First-principles data

compound, case, method, remark, "O 1s binding energy shift in the initial-state approximation, relative to the O mean in the pristine film [eV]", initial-state ΔBE(O 1s) vs. the same atom without the defect [eV]
amorphous InGaZnO4 (cooled at 3 K/ps), "O atom (bonded to 1 In, 1 Ga and 1 Zn; to 1 In, 2 Ga and 1 Zn without the defect; 1.85 Å from the defect) at interstitial H (charge +1; as a hydroxyl; nearest metals Ga at 2.3 Å, Ga at 2.7 Å, In at 2.8 Å, Zn at 2.9 Å and In at 3.0 Å)", DFT-r2SCAN, "not checked against measurements; a learned potential made the glass; includes a lasting rearrangement of the glass; without the cell's charged background, about 0.2 eV higher per unit of positive charge; with the core hole its sign may differ", -0.64, -0.75